a-InZnO (In:Zn = 1:3), Zn atom (with a share of the trapped electrons; neighbours O at 1.92 and 1.94 Å; nearest metal Zn at 2.39 Å; 1.74 Å from the defect) at an O vacancy holding one H (charge -1; as H on metal; the missing O was bonded to 1 In and 3 Zn; nearest metals Zn at 1.5 Å, Zn at 1.7 Å, Zn at 1.8 Å, Zn at 2.6 Å and Zn at 2.9 Å); r2SCAN ΔSCF (remark: not checked against measurements; a learned potential made the glass; metals trap two of the electrons, and in HSE06 such forms are almost never as stable as charge +1; without the cell's charged background, about 0.2 eV higher per unit of positive charge); ΔBE(Zn 2p) relative to the Zn mean in the defect-free film 0.51 eV
beta-Si3N4 (P63/m), As on N's site, in its lowest form at each charge; HSE06 (remark: not checked against measurements); change in charged-state formation energy at E_F = VBM, q = +2, hydrostatic ΔV/V = -1.5% 364 meV; change in charged-state formation energy at E_F = VBM, q = +2, hydrostatic ΔV/V = +1.5% -362 meV; change in defect formation energy at -2% biaxial strain in the (001) plane for charge state +2, with the Fermi level at the VBM 1316 meV; change in defect formation energy at +2% biaxial strain in the (001) plane for charge state +2, with the Fermi level at the VBM -1380 meV; ΔE_form (-1% strain, uniaxial stress ∥ [100], q = +2, E_F at VBM, most stable orientation) 195 meV; ΔE_form (+1% strain, uniaxial stress ∥ [100], q = +2, E_F at VBM, most stable orientation) -196 meV